DFT results

* TiSi2 (Fddd), I trapped at a vacancy of Ti, I next to 4 Ti and 10 Si, one Si atom moved from its own site to a site of Ti: PBEsol on rescaled r2SCAN geometries (remark: not checked against measurements; the small cell strains the interstitial, raising its energy) binding energy of interstitial I to the vacancy (positive if they attract, without zero-point energy) 2.80 eV, binding energy of interstitial I to the vacancy (positive if they attract, with zero-point energy from r2SCAN) 2.80 eV